Formula, Symmetry, System, Method, Longest distance from Ca to its first shell of neighbours [Å], Strain normal to the (001) plane [%]
Ca2La4CoNi3, Cm, "(001) biaxial strain, ε = -2%", r2SCAN, 3.646, 2.750